| Compound | Case | Functional | Remark | Result |
|---|---|---|---|---|
| β-phase Si3N4(0001) (areal densities: OH 6.0 nm⁻², NH 6.0 nm⁻²) | ordered monolayer of the aminosilane C16H37NSi (O-H* + R-SiMe2(NMe2) → O-SiMe2R* + HNMe2, R = dodecyl), 2 molecules per square nanometre, with 1 in the computational cell | BEEF-vdW on rev-vdW-DF2 geometries | not checked against measurements | SAM formation energy per molecule vs the unfunctionalized surface and gas-phase precursor (negative if exothermic) -1.57 eV |
| interstitial O in amorphous In-Ga-Zn oxide (In:Ga:Zn = 1:1:4) | at a site where it rests at charge 0 as a peroxide ion, with O bonded to Zn at 2.03 Å, Zn at 2.10 Å, Zn at 2.11 Å, and O bonded to Zn at 1.96 Å, In at 2.26 Å, Fermi level at the conduction band minimum, against ½O2 | HSE06 hybrid DFT | a learned potential made the glass; not checked against measurements, and a related check on crystals missed; one site in one model | energy of formation for charge state 0 0.69 eV; energy of formation for charge state -2 -0.76 eV |
| amorphous Ga-Zn-O with Ga:Zn = 1:5 | O atom (bonded to 1 Ga and 3 Zn; 3.49 Å from the defect) at an O vacancy holding one H (charge -1; as H on metal; the missing O was bonded to 4 Zn; nearest metals Zn at 1.7 Å, Zn at 2.1 Å, Zn at 2.2 Å, Zn at 2.7 Å and Ga at 3.1 Å) | HSE06 on r2SCAN geometries | such values missed their lab check; a learned potential made the glass; it may ionize in a larger cell; metals trap two of the electrons, and in HSE06 such forms are almost never as stable as charge +1; the sign means little, as η is near 1 | ¹⁷O NMR quadrupolar coupling parameter C_Q -1.84 MHz |
| Cl atom transfer from adsorbed CH3Cl to the Al-terminated θ-CuAl2(001) surface, leaving CH3* | - | rev-vdW-DF2 | this method missed its lab check | barrier height from the adsorbed reactant to the transition state 0.46 eV; transition-state energy relative to the gas-phase reactant 0.14 eV |
| gas-phase dissociation CrO2H(OiPr) → CrO2H + OiPr | - | r2SCAN-D4//ωB97X-D3(BJ) | not checked against measurements; the double hybrid and the other functionals disagree | bond cleavage energy at 0 K 3.94 eV |
| an isolated pair of neutral N and Au atoms | lowest electronic state found, relative to the separate atoms | scalar-relativistic CCSD(T) | not checked against measurements | pair potential V(r) at r = 0.2 Å 8665.1 eV; pair potential V(r) at r = 0.25 Å 5357.7 eV; pair potential V(r) at r = 0.3 Å 3494.0 eV; pair potential V(r) at r = 0.35 Å 2345.7 eV; pair potential V(r) at r = 0.4 Å 1630.8 eV; pair potential V(r) at r = 0.45 Å 1170.4 eV |
| CH2CHCHCH2 on Ru(10-15) | 1.35 nm² surface supercell | RPBE//rev-vdW-DF2 | - | adsorption energy per adsorbate averaged over the adlayer, 0.7 per square nanometre, negative if bound -2.03 eV; adsorption energy per adsorbate averaged over the adlayer, 1.5 per square nanometre, negative if bound -1.86 eV; adsorption energy per adsorbate averaged over the adlayer, 2.2 per square nanometre, negative if bound -1.44 eV; adsorption energy per adsorbate averaged over the adlayer, 3.0 per square nanometre, negative if bound -1.02 eV; adsorption energy per adsorbate averaged over the adlayer, 3.7 per square nanometre, negative if bound -0.65 eV; adsorption energy per adsorbate averaged over the adlayer, 4.4 per square nanometre, negative if bound -0.26 eV |
| individual Ir adatom on Ta(110) at +3% (tensile) in-plane biaxial strain | - | r2SCAN+rVV10 | this method missed its lab check on metal adatoms | atomic adsorption energy with respect to the isolated atom (negative means binding) -8.425 eV |